Computed values

HSE06 + spin-orbit coupling gives hole-type charge carriers in LiSrSbS₃ [P2₁/c] a Seebeck coefficient at 600 K and a carrier concentration of 1e+18 cm⁻³ of 659 μV/K, a Seebeck coefficient at 600 K and a carrier concentration of 1e+19 cm⁻³ of 461 μV/K, a Seebeck coefficient at 600 K and a carrier concentration of 1e+20 cm⁻³ of 270 μV/K and a Seebeck coefficient at 600 K and a carrier concentration of 1e+21 cm⁻³ of 108 μV/K.